Simulation summary

1. non-crystalline Ga-Zn oxide of metal composition Ga:Zn = 1:2, Zn atom (bonded to 4 O at 1.89 to 2.11 Å), quenched structure 5, no defects: HSE06 on r²SCAN geometries (remark: such values missed their lab check; a learned potential made the glass) quadrupole coupling C_Q of ⁶⁷Zn -25.4 MHz
2. non-crystalline Ga-Zn oxide of metal composition Ga:Zn = 1:5, Zn atom (bonded to 4 O; to 3 O without the defect; 3.49 Å from the defect) at an O vacancy (charge 0; the missing O was bonded to 2 Ga and 1 Zn; nearest metals Ga at 1.6 Å, Ga at 1.8 Å, Zn at 2.5 Å, Zn at 3.0 Å and Zn at 3.4 Å): HSE06 on r²SCAN geometries (remark: such values missed their lab check; a learned potential made the glass; the sign means little, as η is near 1) quadrupole coupling C_Q of ⁶⁷Zn -41.2 MHz
3. amorphous In-Ga-Zn oxide (In:Ga:Zn = 5:1:3), Zn atom (bonded to 4 O; 3.93 Å from the defect) at an O vacancy holding one H (charge -1; as H on metal; the missing O was bonded to 2 In and 2 Zn; nearest metals In at 1.6 Å, In at 2.0 Å, Zn at 2.1 Å, Zn at 3.2 Å and Zn at 3.5 Å): LAK on r²SCAN geometries (remark: such values missed their lab check; a learned potential made the glass; metals trap two of the electrons, and in HSE06 such forms are almost never as stable as charge +1) quadrupole coupling C_Q of ⁶⁷Zn 28.2 MHz
4. non-crystalline In-Zn oxide of metal composition In:Zn = 1:3, Zn atom (bonded to 4 O; 2.75 Å from the defect) at an O vacancy holding one H (charge -1; as H on metal; the missing O was bonded to 3 In and 1 Zn; nearest metals In at 1.6 Å, In at 2.0 Å, Zn at 2.3 Å, In at 2.7 Å and In at 3.6 Å): r2SCAN (remark: such values missed their lab check; a learned potential made the glass; it may ionize in a larger cell; metals trap two of the electrons, and in HSE06 such forms are almost never as stable as charge +1) quadrupole coupling C_Q of ⁶⁷Zn 31.9 MHz, field-gradient asymmetry η 0.27
5. non-crystalline In-Zn oxide of metal composition In:Zn = 1:5, Zn atom (bonded to 4 O; 2.57 Å from the defect) at interstitial H (charge +1; as a hydroxyl; nearest metals Zn at 2.4 Å, Zn at 2.6 Å, Zn at 2.6 Å, Zn at 2.8 Å and Zn at 2.9 Å): LAK on r²SCAN geometries (remark: such values missed their lab check; a learned potential made the glass; includes a lasting rearrangement of the glass) quadrupole coupling C_Q of ⁶⁷Zn -8.7 MHz
6. amorphous In-Ga-Zn oxide (In:Ga:Zn = 1:1:4), Zn atom (bonded to 4 O at 1.88 to 2.04 Å), defect-free, quenched sample 5: r2SCAN (remark: such values missed their lab check; a learned potential made the glass) quadrupole coupling C_Q of ⁶⁷Zn -25.5 MHz, field-gradient asymmetry η 0.60
7. amorphous In-Ga-Zn oxide (In:Ga:Zn = 1:3:2), Zn atom (bonded to 5 O; 2.43 Å from the defect) at interstitial H (charge -1; as a hydroxyl; nearest metals Ga at 2.4 Å, Zn at 2.4 Å, In at 2.7 Å, Ga at 3.0 Å and Ga at 3.0 Å): r2SCAN (remark: such values missed their lab check; a learned potential made the glass; metals trap two of the electrons, and in HSE06 such forms are almost never as stable as charge +1) quadrupole coupling C_Q of ⁶⁷Zn 15.7 MHz, field-gradient asymmetry η 0.06
8. non-crystalline In-Zn oxide of metal composition In:Zn = 1:1, Zn atom (bonded to 4 O at 1.95 to 2.00 Å) (the higher in coupling of 2 such), quenched structure 7, no defects: HSE06 on r²SCAN geometries (remark: such values missed their lab check; a learned potential made the glass) quadrupole coupling C_Q of ⁶⁷Zn 17.4 MHz